[PBEsol] CdZnO2 [P3m1], (11-20) surface, 5.2 Å film: theoretical E_g^dir = 1.110 eV
[PBE] Cu₂LaGe₂ (1 0 0) [I4/mmm, No. 139], 8.5 Å thick layer: theoretical E_gap = 0.00 eV
[PET-OMat-S (machine-learned potential)] TaTiGe₂Si₂ (1 1 0) [F222, No. 22], 8.5 Å thick layer: surface energy σ = 1.98 J m-2
[optB86b-vdW] fergusonite yttrium orthoniobate [C2/c, No. 15], neutral missing Y atom (VY), 24-atom supercell: total spin moment m_s of the cell = 2.996 μ_B, largest atomic spin magnetic moment = 0.449 μ_B
[PET-OMat-S (machine-learned potential)] In₂AuAg₅ [C222, No. 21]: G_H = 14.73 GPa, E_Hill = 41.63 GPa, highest Γ-point phonon frequency of the simulation cell = 146.6 cm^-1, mixing energy relative to Au₃In and Ag₃In in the I4/mmm structure = -13.71 meV atom⁻¹, Poisson's ratio ν_H in the Hill approximation = 0.414, polycrystalline longitudinal sound velocity = 3.079 km/s
[HSE06] aluminium antimonide (AlSb), (1 1 0) facet, 8.8 Å thick layer: electron affinity (EA) = 3.89 eV; vs lab value: electron affinity 3.6 eV (single crystal, (110) face, 300 K)
[PBE+D3(BJ)] arsenic(III) selenide (As₂Se₃) [C2/m, No. 12], 2D sheet, 2 layers thick: cleaving energy = 0.52 J m-2
[PBEsol] InGaS3 [R32], (10-10) surface, 5.5 Å film: electron affinity (EA) = 4.43 eV
[PET-OMat-S (machine-learned potential)] ordered PbTe₀.₅Se₀.₅ [Pmc2₁, No. 26]: ΔH_f = -0.47 eV atom⁻¹
[AM05] Nb₂Li₁₆N₈O [R3̄, No. 148], neutral missing Li atom (VLi) (next to 5 Li and 4 N), 27-atom host supercell, chemical potentials taken from the elemental phases (remark: doubtful: it includes the strain energy of another functional's geometry): formation enthalpy = 2.70 eV
[PBE+D3(BJ)] HfVSe4 [P2/m]: average layer-to-layer distance = 5.927 angstrom
[PBE] PtTe (112̄0) [R3̄m, No. 166], 7.9 Å thick layer: work function = 4.75 eV